tetragonal PtS by hybrid DFT (HSE06) → calculated band gap 1.71 eV; vs experiment: optical gap = 0.8 eV (tetragonal, B17, polycrystal)